HISS gives a Si dangling bond (backed by two Si and one O) with added O near the interface of HfSiO4 on Si(001) (0.6 Å into the Si from interface 2, the lower (001) face of Si against HfSiO4) (remark: one site in one model; the site was built around H, so may be tight; a lower structure may be missing; the passivant also bonds to other atoms; includes a wider rearrangement of the stack; not checked against measurements) a passivation energy relative to O2 molecules (negative if exothermic) with the Fermi level at Si midgap of -5.23 eV and a defect passivation reaction energy from H2O evolving H2, exothermic negative, EF at midgap of Si of -2.47 eV.